DFT results

r2SCAN+rVV10 predicts that YAlO3(100) deposited on polar orthorhombic ZrO2(100), lattice match 3 has a work of separation of 2.31 J/m², a shortest distance across of 1.84 Å and an interface dipole of -0.884 eV. r2SCAN+rVV10 gives Co2FeSi(111) deposited on CdF2(111) (remark: this method failed a lab check: work of separation) a work of separation of 1.58 J/m². r2SCAN+rVV10 gives Au(111) deposited on Mo(111) a work of separation of 3.43 J/m², a shortest distance across of 2.72 Å and a contact potential of 1.26 eV. r2SCAN+rVV10 with HSE06 band edges gives InP(111)B on top of La2O2S(0001) a valence offset (film less substrate) of 1.23 eV and a conduction offset (film less substrate) of -1.47 eV. r2SCAN+rVV10 predicts that PbF2(111) deposited on InP(111)B, lattice match 2 has a work of separation of 0.497 J/m², a shortest distance across of 2.26 Å and an interface dipole of -0.445 eV. r2SCAN+rVV10 gives cubic ZnS(110) deposited on ZrSe3(001), lattice match 2 a work of separation of 0.226 J/m², a shortest distance across of 3.38 Å and an interface dipole of 0.118 eV. r2SCAN+rVV10 with HSE06 band edges predicts that Fm-3m NaCl(100) on Pbam Ca2SnO4(010), fit 3 has a valence offset (film less substrate) of -0.698 eV and a conduction offset (film less substrate) of 1.51 eV. r2SCAN+rVV10 gives Li(110) deposited on CoGa(110) a work of separation of 2.03 J/m², a shortest distance across of 2.42 Å and a contact potential of -1.71 eV. DFT-r2SCAN gives the (221) surface of Gd3MgO (Pm-3m) a surface energy of 1.00 J/m2. r2SCAN+rVV10 gives FeCo(110) deposited on BaSnO3(100), lattice match 2 (remark: this method failed a lab check: work of separation) a work of separation of 1.92 J/m². r2SCAN+rVV10 predicts that Ho(10-10) deposited on BeO(10-10) has a shortest distance across of 2.24 Å and an interface dipole of 0.402 eV. r2SCAN+rVV10 with HSE06 band edges predicts that Fm-3m TiN(100) on I-42d CuAlTe2(001) (remark: this method failed a lab check: a barrier's change between two metals on one substrate) has an electron barrier of 1.08 eV and a hole barrier of 1.03 eV.